DFT results

Compound & Symmetry & System & Method & Remark & Long-wavelength refractive index from DMFT \\
\hline
triclinic MnNi3O6 & P-1 & double counting: following, bands: r2scan, kelvin: 600, wavelength: 633 & r²SCAN+DMFT at 600 K with no U on the anions, paramagnetic, at long wavelengths & - & 3.56 \\
inverse spinel nickel manganite & P4_122 & double counting: following, bands: r2scan, kelvin: 600, wavelength: 633 & r²SCAN+DMFT at 600 K with no U on the anions, paramagnetic, at long wavelengths & with a gap that is probably too wide & 2.10 \\